Compound  Space group  System  Theory  Remark  Result
LaAu2ZnAl2  No. 12  Cd_Au, 1/8 substitution  HSE06 hybrid DFT  -  density of states within about 0.4 eV of the Fermi level 0.370 states/eV per atom
Bi4Sb2SeTe8  -  V_Bi⁰ (next to 2 Se and 4 Te) in a sheet, 30-atom simulation cell, with respect to the elemental phases  GGA-PBEsol  doubtful: the cell, or its vacuum, may be too small for this result  defect formation energy 1.96 eV